Calculated properties

La2AsBi (P4/mmm, #123) was studied in LDA (VWN)+SOC, where its density of states within about 0.2 eV of the Fermi level equals 0.128 states/eV per atom.
Within PBEsol, Sc2AlSi2 (scandium aluminum silicide) (Immm, #71) is found to have a density of states within about 0.2 eV of the Fermi level of 0.492 states/eV per atom, a shear modulus (Hill average) of 70.64 GPa, a Young's modulus (Hill average) of 173.6 GPa, a Poisson's ratio (Hill average) of 0.229, a longitudinal speed of sound in a polycrystal of 7.743 km/s and a transverse speed of sound in a polycrystal of 4.593 km/s.
Within PBEsol, MnCo2Ir2ZnGa2 (P4mm, #99) is found to have a density of states within about 0.2 eV of the Fermi level of 0.634 states/eV per atom, a spin polarisation near the Fermi level of 50.83 % and a largest spin moment on one atom of 2.846 μB.
MnAg3Zn4 intermetallic (P4/mmm, #123) was studied in LDA, where its density of states within about 0.2 eV of the Fermi level equals 0.337 states/eV per atom, its spin polarisation near the Fermi level equals -19.59 %, its largest spin moment on one atom equals 2.536 μB, its magnetocrystalline anisotropy (positive for an easy axis) equals 0.062 meV/atom, its magnetocrystalline anisotropy per volume (positive for an easy axis) equals 0.685 MJ/m³ and its orbital moment of the most magnetic element equals 0.026 μB.
SrTiH4 (strontium titanium hydride) (R-3m, #166) (at 4 GPa) was studied in vdW-DF3-opt2, where its density of states within about 0.2 eV of the Fermi level equals 0.344 states/eV per atom.
CuCoAl (P-62m) was studied in rMS-RPBEl, where its density of states within about 0.2 eV of the Fermi level equals 0.425 states/eV per atom, its spin polarisation near the Fermi level equals -11.65 % and its largest spin moment on one atom equals 1.343 μB.
Within r²SCAN+rVV10, PdPbI6 (palladium lead iodide) (R-3m, #166) is found to have a density of states within about 0.2 eV of the Fermi level of 0.324 states/eV per atom.
Within MS2, Sc4Rh3Cu intermetallic (P4/mmm, #123) is found to have a density of states within about 0.2 eV of the Fermi level of 0.448 states/eV per atom.
Within mBEEF, Zr6WPd (I4/mmm) (on the lattice of Nb6WPd) is found to have a density of states within about 0.2 eV of the Fermi level of 1.132 states/eV per atom.
Within r²SCAN, Zr4CoNi intermetallic (I422, #97) is found to have a density of states within about 0.2 eV of the Fermi level of 1.139 states/eV per atom, a shear modulus (Hill average) of 24.17 GPa, a Young's modulus (Hill average) of 68.04 GPa, an elastic constant C11 of 166.2 GPa, an elastic constant C12 of 145.8 GPa and an elastic constant C13 of 82.17 GPa.
MgCdSTe (Amm2, #38) was studied in LDA, where its density of states within about 0.2 eV of the Fermi level equals 0.160 states/eV per atom and its mean Fermi velocity equals 5.198 10⁵ m/s.
Within vdW-DF-C09, Hf6RhPb2 (P-62m) is found to have a density of states within about 0.2 eV of the Fermi level of 0.847 states/eV per atom.